Relaxed structures from a DFT study of the reaction (CH3)2NNH2* → N(CH3)2* + NH2* on Rh(111) precovered with 9.9 CO per nm²

They can include metastable forms and reference structures, such as a clean host or a free molecule. Learned potentials proposed many of the starting structures, and made any amorphous part.

A slab (C10O10Rh64), relaxed in rev-vdW-DF2 with the first 32 atoms held:
84
Lattice="10.7803 0 0 -5.3901 9.336 0 0 0 25" pbc="T T F"
Rh 0 1.556 6
Rh 2.695 1.556 6
Rh 5.39 1.556 6
Rh 8.085 1.556 6
Rh -1.347 3.89 6
Rh 1.347 3.89 6
Rh 4.043 3.89 6
Rh 6.738 3.89 6
Rh -2.695 6.224 6
Rh 0 6.224 6
Rh 2.695 6.224 6
Rh 5.39 6.224 6
Rh -4.043 8.558 6
Rh -1.348 8.558 6
Rh 1.348 8.558 6
Rh 4.043 8.558 6
Rh 1.347 0.778 8.2
Rh 4.043 0.778 8.2
Rh 6.738 0.778 8.2
Rh 9.433 0.778 8.2
Rh 0 3.112 8.2
Rh 2.695 3.112 8.2
Rh 5.39 3.112 8.2
Rh 8.085 3.112 8.2
Rh -1.347 5.446 8.2
Rh 1.347 5.446 8.2
Rh 4.043 5.446 8.2
Rh 6.738 5.446 8.2
Rh -2.695 7.78 8.2
Rh 0 7.78 8.2
Rh 2.695 7.78 8.2
Rh 5.39 7.78 8.2
Rh 6.733 7.001 10.339
Rh 2.691 0.005 10.358
Rh 5.385 -0.001 10.386
Rh 8.076 0.002 10.382
Rh 10.772 0.011 10.373
Rh -1.34 2.337 10.376
Rh 1.351 2.34 10.372
Rh 4.035 2.34 10.361
Rh 6.736 2.326 10.362
Rh 0.005 4.664 10.377
Rh 2.683 4.664 10.39
Rh 5.368 4.666 10.358
Rh 8.085 4.662 10.358
Rh -1.34 7.002 10.362
Rh 1.352 6.993 10.386
Rh 4.035 7.006 10.366
Rh -2.762 6.227 12.505
Rh 5.423 6.229 12.51
Rh -0.005 1.529 12.626
Rh 2.69 1.54 12.581
Rh 8.064 1.55 12.638
Rh 6.737 3.93 12.594
Rh -0.03 6.231 12.642
Rh -4.026 8.514 12.583
Rh 5.37 1.581 12.674
Rh -1.396 3.916 12.68
Rh 1.327 3.898 12.717
Rh 4.065 3.89 12.69
Rh 2.746 6.241 12.68
Rh -1.394 8.527 12.727
Rh 1.27 8.571 12.673
Rh 4.055 8.552 12.71
C 1.385 2.183 14.042
C 6.793 0.788 14.09
C -0.159 4.75 14.109
C 2.8 4.76 14.115
C -0.014 7.658 14.129
C 9.783 0.679 14.15
C 4.68 2.672 14.209
C 7.982 3.694 14.15
C 3.307 7.458 14.222
C -2.812 8.494 14.18
O 1.489 2.121 15.212
O 6.835 0.796 15.263
O 9.716 0.774 15.313
O 7.898 3.652 15.316
O -0.143 4.743 15.283
O 2.764 4.739 15.287
O 0.016 7.66 15.302
O -2.905 8.473 15.345
O 4.646 2.639 15.374
O 3.27 7.468 15.386
